First-principles data

1. WSSe in P3m1, P3m1 configuration, 13% heteroatomic pairs: rev-vdW-DF2 heat of formation -0.7 eV/atom
2. Zr$_3$S$_2$Se$_2$Te$_2$ in P3m1, P3m1 configuration, 17% heteroatomic pairs: TM (remark: doubtful: it includes the strain energy of another functional's geometry) heat of formation -1.3 eV/atom
3. zeta-dimanganese nitride: SevenNet-0 (machine-learned potential) heat of formation -0.3 eV/atom
4. Ni$_3$SrO$_4$ in Pm-3n: DFT (PBEsol) heat of formation -1.3 eV/atom
5. La3LuSc2O9 in P3m1: hybrid DFT (HSE06) heat of formation -3.5 eV/atom
6. ScNi4Li in F-43m: DFT (r2SCAN) heat of formation -0.3 eV/atom
7. BiSc$_4$S$_3$ in Pmmm: DFT (PBEsol) heat of formation -1.6 eV/atom
8. TiSn$_2$SSe$_5$ in P3m1: mBEEF (remark: doubtful: it includes the strain energy of another functional's geometry) heat of formation -0.6 eV/atom
9. Mg$_3$Ni$_2$Y in P6/mmm: r²SCAN+rVV10 (remark: doubtful: it includes the strain energy of another functional's geometry) heat of formation -0.1 eV/atom
10. RuCu2Al3 in P-3m1: DFT (r2SCAN) heat of formation -0.4 eV/atom
11. HfAg$_2$Ba$_2$S$_5$ in C2/m: DFT (PBEsol) heat of formation -1.4 eV/atom
12. FeCaSi$_2$ in Cmcm: PET-OMat-S (machine-learned potential) heat of formation -0.4 eV/atom
13. AgInSe$_2$ (silver indium selenide) in R-3m: MACE-MPA-0 (machine-learned potential) heat of formation -0.4 eV/atom; vs expt.: AgInSe2 (I-42d): formation enthalpy = -241.8 kJ/mol, or -0.6265 eV/atom
14. Al$_4$MgLa in F-43m: hybrid DFT (HSE06) heat of formation -0.2 eV/atom
15. Rh$_6$Zr$_7$ in R-3m: DFT (r2SCAN) heat of formation -0.7 eV/atom
16. Ga$_2$TlAg$_3$S$_6$ in I-4: DFT (PBEsol) heat of formation -0.4 eV/atom
17. Ni3In4Sn in P4mm: TPSS (remark: doubtful: it includes the strain energy of another functional's geometry) heat of formation -0.1 eV/atom
18. HfZr2GeO8 in Cmmm: DFT (PBEsol) heat of formation -3.0 eV/atom
19. Al$_4$GaSb$_5$ in I-4m2: hybrid DFT (HSE06) heat of formation -0.3 eV/atom
20. Ti$_2$ZrSeS$_5$ in Cm: OFR2 (remark: doubtful: it includes the strain energy of another functional's geometry) heat of formation -1.5 eV/atom
21. Al$_3$InNAs$_3$ in P3m1: MS-B86bl heat of formation -0.2 eV/atom
22. BaCaRu2O6 in P3m1: DFT (r2SCAN) heat of formation -1.9 eV/atom
23. ZnAg$_4$La$_5$ in P4/mmm: AM05 (remark: doubtful: it includes the strain energy of another functional's geometry) heat of formation -0.2 eV/atom
24. Mg$_2$Cd$_5$Se$_7$ in R3m: AM05 (remark: doubtful: it includes the strain energy of another functional's geometry) heat of formation -0.8 eV/atom
25. PtLiRbF$_6$ in P-31c: DFT (PBEsol) heat of formation -2.1 eV/atom
26. Au$_2$GeTe$_3$ in Imm2: PET-OMat-S (machine-learned potential) heat of formation -0.1 eV/atom
27. C$_4$HAs$_5$ in P2$_1$/c: optPBE-vdW (remark: doubtful: it includes the strain energy of another functional's geometry) heat of formation 0.5 eV/atom
28. PtRhV$_2$ in P4/mmm: DFT (r2SCAN) heat of formation -0.5 eV/atom
29. Fe$_2$CoSi in Fm-3m: DFT (PBEsol) heat of formation -0.3 eV/atom
30. Cs6RbKCu4P4 in Cm: DFT (r2SCAN) (remark: doubtful: it includes the strain energy of another functional's geometry) heat of formation -0.4 eV/atom
31. Sc3In3Sb2Te4 in P-1: DFT (r2SCAN) heat of formation -0.8 eV/atom
32. In$_9$Cu$_3$SrBa$_2$ in Fmm2: DFT (r2SCAN) heat of formation -0.4 eV/atom